Computed values

When a Si atom (in Cl3Si; bonded to 3 Cl, and to Ge of the surface) of the adsorbed product of the step SiCl3* → SiCl2* + Cl* (earlier: Si2Cl6 dissociates at its bond to SiCl3; SiCl3 = trichlorosilyl) on bare Ge(100), with buckled dimers (p(2×2)) (coverage 0.78 per nm²) is calculated with r2SCAN on r2SCAN+rVV10 geometries (remark: the product may have lower forms), the Bader charge of Si (ground state) is 2.16 e, the Bader charge of Si (with the core hole, counting its charge) is 1.53 e and the adsorbate's gain of Bader electrons with the core hole (which overstates the charge transfer) is 0.61. When a surface Si atom (bonded to H and 2 Si, and to C of the adsorbate; 1.4 Å below the adsorbate-free surface's top heavy atom) beside reacted C2H2 (inserted into a surface Si-Si bond) on Si(100)(2×1) with 0.5 ML OH and 0.5 ML H paired on each dimer, with OH confined to one side of the row (coverage 0.85 per nm²) is calculated with r2SCAN on r2SCAN+rVV10 geometries (remark: the surface is metastable, as it has a lower form; other products may be lower), the Bader charge of Si (ground state) is 1.34 e and the Bader charge of Si (with the core hole, counting its charge) is 0.13 e. We ran r2SCAN on r2SCAN+rVV10 geometries on a Si atom (bonded to O and 3 C) of intact adsorbed SiMe3(OH) on bare Rh(111) surface (coverage 1.01 per nm²) and found that its Bader charge of Si (ground state) is 2.89 e. We ran r2SCAN on Si migration by the vacancy mechanism in NbC (space group Fm-3m) (on Nb's site, paired with a vacancy of Nb) and found that its Bader charge of Si (at the transition state) is 2.85 e, its magnetic moment of Si (at the transition state) is 0 μB, its relaxation volume (at the transition state) is -1.0 Å³ and its shortest Si-C distance (at the transition state) is 1.85 Å. When a surface Si atom (bonded to 4 O, and to Co of the adsorbate; 1.5 Å below the adsorbate-free surface's top heavy atom) beside intact adsorbed CoCp(CO)2 on amorphous SiO2 after drying, with 1.4 free OH/nm² and exposed, strained Si centers (coverage 0.69 per nm²) is calculated with r2SCAN on r2SCAN+rVV10 geometries (remark: one small patch, and a learned potential made the glass; the surface is metastable, as it has a lower form; at best metastable, as a reacted form is lower), the Bader charge of Si (ground state) is 2.99 e and the Bader charge of Si (with the core hole, counting its charge) is 2.81 e. When a Si atom (bonded to N and 3 C) of intact adsorbed SiMe3(NH2) on bare Cu(111) surface (coverage 1.14 per nm²) is calculated with r2SCAN on r2SCAN+rVV10 geometries, the Bader charge of Si (ground state) is 2.85 e. When cleavage fracture on a (111) plane decorated with Si_Ir substitutional defects in cubic Ir (space group #225) (3.91 Si per nm² or 1 per 4 primitive cells of the plane, neutral cell, cut between atomic planes 2.22 Å apart, with Si on the relaxed surface after cleaving) is calculated with r2SCAN, the Bader charge of Si is 1.02 e, the shortest Si-Ir distance is 2.501 Å and the height of Si above the outermost host atom is 0.00 Å. When a Si atom (in Cl3Si; bonded to 3 Cl, and to O of the surface) of reacted SiCl4 (split into Cl3Si (on O) and Cl (on Al)) on hydroxylated (1-102) surface of α-Al2O3 with OH coverages of 4.1 nm⁻² (terminal) and 4.1 nm⁻² (bridging) (coverage 0.82 per nm²) is calculated with r2SCAN on r2SCAN+rVV10 geometries (remark: other products may be lower), the Bader charge of Si (ground state) is 2.99 e, the Bader charge of Si (with the core hole, counting its charge) is 2.61 e and the adsorbate's gain of Bader electrons with the core hole (which overstates the charge transfer) is 0.26.